{"compound": "Ge-O bond breaking by acid hydrolysis (H3O⁺, aqueous) in the Ge(OH)2F-OGe(OH)3 cluster model of GeO2", "system": "3 additional explicit H₂O, etchant at 1 mol L⁻¹, associative reaction path", "method": "ωB97M-V/SMD//B3LYP-D4", "remark": "this method missed its lab check; in ωB97M-V/SMD it lies below a neighboring minimum, so is no barrier from that side; probably too high, as the hydronium must stay beside the bond", "ΔG(TS3, H transfer) vs. separated reactants at 25 °C [kJ/mol]": 37.3}
{"compound": "bare silicon (100) with p(2×2) dimer buckling", "system": "one impact of a neutral 15 eV Ar atom, arriving at 90° to the surface plane, directed at a point 0.1 Å from the highest silicon atom, line of approach 0.10 Å from top Si and 1.82 Å from Si 1.4 Å down from the top, target at 0 K, depths beneath the host's outermost atom, negative toward the vacuum", "method": "r2SCAN molecular dynamics", "remark": "one trajectory, not a mean", "projectile depth after 1.3 fs [Å]": -3.79, "projectile depth after 8.9 fs [Å]": -3.14, "projectile depth after 16.7 fs [Å]": -2.49, "projectile depth after 24.9 fs [Å]": -1.85, "projectile depth after 32.5 fs [Å]": -1.35, "projectile depth after 36.9 fs [Å]": -1.16}
{"compound": "a-Si3N4 with 4.3 NH2/nm² and 4.3 NH/nm²", "system": "reaction N-H* + Ru(EtCp)2 → N-Ru(EtCp)* + EtCpH (Ru(EtCp)2 = bis(ethylcyclopentadienyl)ruthenium) at a full inhibitor layer of butanoic acid (bound by nPrCOOH + NH2* → C4H7O2* + NH3; 4.3 per nm²), surface cell area 1.16 nm², p = 10 Pa", "method": "transition-state theory on HSE06-D3(BJ)//r2SCAN+rVV10", "remark": "not checked against measurements; from a constrained structure, not a true saddle; its edge-sharing tetrahedra may be unusually reactive; one patch of a glass that a learned potential made; the final products' energy is unknown; the slab has a lower form; with estimated vibrations", "log10(net TOF / s⁻¹) at 150 °C, without competing reactions": -69.2, "log10(net TOF / s⁻¹) at 250 °C, without competing reactions": -56.2, "log10(net TOF / s⁻¹) at 350 °C, without competing reactions": -47.4}
{"compound": "polar orthorhombic (Pca21) ZrO2 with Ba on 3.12% of the cation sites and compensating vacancies on 1.56% of the O sites", "system": "(001) film at +3% biaxial strain, one quasi-random Zr31BaO63 cell, uniform polarization reversal with oxygen crossing the cation planes, through Pbcm", "method": "r2SCAN+rVV10", "V_TS per cation [Å3]": 34.46, "calculated band gap E_g (at the transition state) [eV]": 3.25}
{"compound": "the reaction Mo(N(CH3)2)4* → Mo(CH3NCH2)(N(CH3)2)3* + H* on Mo(110) precovered with 4.6 NH per nm²", "system": "1.75 nm² cell", "method": "harmonic transition-state theory on optB88-vdW//rev-vdW-DF2", "remark": "the same calculation in rev-vdW-DF2 missed its lab check on clean surfaces' barriers; may be too fast, as any rise to the separated fragments isn't counted", "log10 of the forward rate coefficient in s⁻¹ at 200 °C": 9.7, "log10 of the forward rate coefficient in s⁻¹ at 300 °C": 10.3, "log10 of the forward rate coefficient in s⁻¹ at 400 °C": 10.7, "common logarithm of the reaction probability per surface collision from the gas phase at 300 °C, layer blocking not included": 0.0}
{"compound": "CCHCHC adsorbed on the (10-12) facet of NbSi2 with Si as the terminating layer", "method": "r2SCAN+rVV10//rev-vdW-DF2", "remark": "the same calculation in rev-vdW-DF2 missed its lab check", "formation energy referenced to gas-phase CH4 and H2 [eV]": 4.71}
{"compound": "w-AlN", "system": "diffusion of interstitial nickel, path: the lowest for long-range travel within one plane, charge +2", "method": "r2SCAN meta-GGA", "remark": "not checked against measurements", "activation energy for migration [eV]": 1.90, "volume of migration, defined as +∂E_m/∂p [Å3]": 5.4}
{"compound": "Mg dopant on the Ga sublattice at the (21-30)-plane 180° domain wall in wurtzite GaN", "system": "IDB* wall with one kink per 2.5 unit cells, moving by kink propagation, q = -1, wall area per defect 87 Å²", "method": "PBEsol on r2SCAN+rVV10 geometries", "remark": "not checked against measurements; uncorrected for its images' field, which can attract the wall", "binding energy of the defect to the domain wall, positive for attraction [eV]": 0.080, "energy difference between the two domains (absolute value) [eV]": 0.000}
{"compound": "Cu2O(100) with 5.6 bridging OH per nm² (a model of copper's native oxide)", "system": "reaction Ru(EtCp)2 → C14H17Ru* + H* (by C-H scission, and then H2O leaves to the gas; Ru(EtCp)2 = bis(ethylcyclopentadienyl)ruthenium) at a full inhibitor layer of (dimethylamino)trimethylsilane (bound by SiMe3(NMe2) + H* → SiC3H9* + C2H7N; 2.8 per nm²), 1.43 nm² cell, gas at 10 Pa", "method": "transition-state theory on rev-vdW-DF2//r2SCAN+rVV10", "remark": "not checked against measurements; a higher saddle may lie on the way; a surface atom is drawn up, over an unknown barrier; an unconfirmed saddle; with estimated vibrations", "Arrhenius activation energy at 250 °C, relative to the adsorbed state [eV]": 2.85, "log10(k/s⁻¹) from the adsorbed state at 250 °C": -13.4, "log10(k_rev/s⁻¹) at 250 °C": 8.7, "log10 of the reaction probability at 250 °C": -30.0}
{"compound": "bare RuAl(110) surface", "system": "surface Ru atom (bonded to H, 6 Al and 4 Ru, and to Si of the adsorbate; 0.1 Å above the adsorbate-free surface's top heavy atom; one of 2 alike) beside reacted SiH3(NiPr2) (split into C6H15NSi (on Al and Ru) and 2 × H (on Ru)), surface coverage 1.00 nm⁻²", "method": "PBEsol ΔSCF on r2SCAN+rVV10 geometries", "remark": "its lab check passed, but had no case like this; other products may be lower", "E_B(Ru 3d5/2) − E_B(substrate Ru 3d5/2) [eV]": 0.24}
{"compound": "Mn_6 cluster on low-cristobalite SiO2(101) with 4.9 single silanol groups per square nanometre", "system": "minimum-energy configuration found, non-reacted with the surface", "method": "rev-vdW-DF2", "remark": "the same calculation in r2SCAN+rVV10 missed its lab check; may include a change of the surface itself; a much lower form may have been missed; rests on an intact structure that is metastable against reacting with the surface; a cluster changed between flat and heaped in this method; the flat form may be barely stable, or a saddle; its magnetic state differs between methods; the flat form isn't level", "E_b/n relative to isolated adatoms (positive = attractive) [eV]": 1.28, "E_(N−1) + E_1 − E_N (adsorbed clusters and isolated adatom) [eV]": 2.13, "average energy per atom needed to remove all atoms of the cluster from the surface to vacuum as free atoms [eV]": 1.66, "binding energy relative to separate adsorbed clusters of 4 and 2 atoms (positive if bound) [eV]": 3.49, "binding energy relative to separate adsorbed clusters of 3 and 3 atoms (positive if bound) [eV]": 4.44}
{"compound": "the reaction Al(CH3)2* → Al(CH3)* + CH3* on Rh(111)", "method": "rev-vdW-DF2", "remark": "this method puts whole depositions too far uphill", "energy of reaction with all species adsorbed separately [eV]": -0.23}
{"compound": "hydrogen-passivated (2×1) reconstruction of the germanium (001) surface, outside the reaction site", "system": "reaction SiH3* + H* → SiH2* + H2(g) (elimination from an adsorbed fragment; the group's H leaves with the other site's H) at the two atoms of one dimer (Ge-SiH3 and Ge-H), 2.56 nm² surface cell", "method": "r2SCAN+rVV10", "remark": "a structure isn't fully relaxed; the path's product lies well above the lowest", "ZPE correction to the reaction energy, with separated products as the final state [eV]": -0.19}
{"compound": "the reaction Ta(NH2)Cl4* → TaCl4* + NH2* on N-terminated ε-TaN(10-11)", "method": "optB88-vdW//rev-vdW-DF2", "remark": "this method puts whole depositions too far uphill; a bond is so stretched that an adsorbate may be little more than its pieces", "energy of reaction with all species adsorbed separately [eV]": -1.10}
{"compound": "initially bare bixbyite Y2O3(111) surface at an adsorbed HF coverage of 6.2 nm⁻²", "system": "1.94 nm² surface cell", "method": "r2SCAN+rVV10", "remark": "a rebuilt layer, which a real surface needn't reach; from a provisional projection", "avg. ICOHP(O–Y) before modification (intact back bonds, lifted surface O bound to 2 added H) [eV]": -4.77, "ICOHP_avg of retained O–Y back bonds following the modification step (lifted surface O coordinated by 2 introduced H) [eV]": -2.27}
{"compound": "the gas-phase dissociative ionization e⁻ + MeCH=NH → CH2CHNH⁺ (rearranged) + H + 2 e⁻", "system": "parent molecule: ethanimine", "method": "CCSD(T)//ωB97X-D3(BJ)", "thermodynamic energy threshold E_thr at 0 K [eV]": 12.09}